Computed values

## GeSi2C2Sn (P3m1, trigonal), neutral C vacancy defect (next to 4 Si), 24-atom host supercell, chemical potentials taken from the elemental phases
PET-OMAD-S (machine-learned potential) results
formation enthalpy: -0.5 eV

## GeSi5C6 (P3m1, trigonal), neutral C vacancy defect (site 4 of 6), 48-atom host supercell, chemical potentials taken from the elemental phases
PBE results
remark: doubtful: it includes the strain energy of another functional's geometry
formation enthalpy: 4.0 eV

## Si6C5Ge (Pmm2, orthorhombic), neutral C vacancy defect (site 1 of 3), 48-atom host supercell, chemical potentials taken from the elemental phases
PBEsol results
formation enthalpy: 3.1 eV

## ZrHf (P-6m2, hexagonal), neutral Zr vacancy defect, 36-atom cell, Hf-rich growth conditions
MACE-MPA-0 (machine-learned potential) results
formation enthalpy: 2.5 eV

## Mg4GeSiO8 (P3m1, trigonal), neutral Mg vacancy defect (site 1 of 2), 28-atom host supercell, chemical potentials taken from the elemental phases
r²SCAN+D3(BJ) results
remark: doubtful: it includes the strain energy of another functional's geometry
formation enthalpy: 9.4 eV

## Sc2InGaO6 (P-3m1), neutral O vacancy (next to 3 Ga and 1 Sc), 30-atom cell, from the pure elements
MACE-MPA-0 (machine-learned potential) results
formation enthalpy: 3.9 eV

## Ta2TiGe2Si4 (C2, monoclinic), neutral Ta vacancy defect, 27-atom host supercell, chemical potentials taken from the elemental phases
PET-OMAD-S (machine-learned potential) results
formation enthalpy: 3.4 eV

## CaH4CdO4, neutral H vacancy defect (site 2 of 2) in a sheet, 20-atom host supercell, chemical potentials taken from the elemental phases
PET-OMat-S (machine-learned potential) results
formation enthalpy: 3.2 eV

## PdLi (P-6m2, hexagonal), neutral Pd vacancy defect, 36-atom cell, Li-rich growth conditions
PBEsol results
formation enthalpy: 1.1 eV

## KCrP2S7 (C2), neutral S vacancy (site 4 of 4), 33-atom cell, from the pure elements
PBEsol results
remark: doubtful: it includes the strain energy of another functional's geometry
formation enthalpy: 1.5 eV

## SiO2 (Ima2, orthorhombic), neutral O vacancy defect (site 3 of 3), 36-atom cell, O-rich growth conditions
LAK results
remark: doubtful: it includes the strain energy of another functional's geometry
formation enthalpy: 5.8 eV

## CdPb4STe4 (Cm, monoclinic), neutral Cd-on-Pb antisite defect (site 1 of 4), 30-atom host supercell, chemical potentials taken from the elemental phases
r²SCAN results
formation enthalpy: 0.3 eV

## CuAl2 (P-3m1, trigonal), neutral Cu vacancy defect, 27-atom cell, Al-rich growth conditions
PBEsol results
remark: doubtful
formation enthalpy: 0.5 eV

## AlGaIn2Sb4 (R3m, rhombohedral), neutral In-on-Ga antisite defect, 32-atom host supercell, chemical potentials taken from the elemental phases
PBE results
remark: doubtful: it includes the strain energy of another functional's geometry
formation enthalpy: 0.2 eV

## Sb6SSe4Te4 (Cm, monoclinic), neutral interstitial S, 30-atom host supercell, chemical potentials taken from the elemental phases
PET-MAD-S 1.6+D3(BJ) (machine-learned potential) results
formation enthalpy: 0.9 eV

## ZrSiC2 (P3m1, trigonal), neutral C vacancy defect (next to 1 Si and 3 Zr), 32-atom host supercell, chemical potentials taken from the elemental phases
r²SCAN results
formation enthalpy: 1.5 eV

## SnGe7Si4 (P3m1, trigonal), neutral Si vacancy defect (site 3 of 4), 48-atom host supercell, chemical potentials taken from the elemental phases
optB86b-vdW results
remark: doubtful: it includes the strain energy of another functional's geometry
formation enthalpy: 1.3 eV

## MoWNbSi6 (Imm2, orthorhombic), neutral Si vacancy defect (next to 2 Mo, 2 Nb, 5 Si and 1 W), 27-atom host supercell, chemical potentials taken from the elemental phases
PET-OMat-S (machine-learned potential) results
formation enthalpy: 2.6 eV

## GeSi2N4 (I-42d, tetragonal), neutral Si-on-Ge antisite defect, 28-atom host supercell, chemical potentials taken from the elemental phases
r²SCAN results
remark: doubtful: it includes the strain energy of another functional's geometry
formation enthalpy: -2.3 eV

## Zn2SSe (Cm, monoclinic), neutral Zn vacancy defect (site 1 of 6), 36-atom host supercell, chemical potentials taken from the elemental phases
SevenNet-0 (machine-learned potential) results
formation enthalpy: 2.3 eV

## Al4PSbAs2 (I-4, tetragonal), neutral Sb-on-P antisite defect, 32-atom host supercell, chemical potentials taken from the elemental phases
SevenNet-0 (machine-learned potential) results
formation enthalpy: 1.0 eV

## SnGeSSe (Pm, monoclinic), neutral S vacancy defect (next to 1 Ge and 2 Sn), 32-atom host supercell, chemical potentials taken from the elemental phases
vdW-DF2 results
remark: doubtful: it includes the strain energy of another functional's geometry
formation enthalpy: 1.8 eV

## KPt2S3 (R-3m), neutral K vacancy, 24-atom cell, from the pure elements
WC results
remark: doubtful: it includes the strain energy of another functional's geometry
formation enthalpy: 3.3 eV

## 2H-MoTe2 (P63/mmc), neutral Te vacancy, under -2% of biaxial strain in the (0001) plane, 24-atom cell, Te-rich
LDA results
formation enthalpy: 2.8 eV